formula	space group	system	theory	work function [eV]
La8Al2Ge(0 0 1)	C2/m	6.7 Å thick	GGA-PBEsol	3.06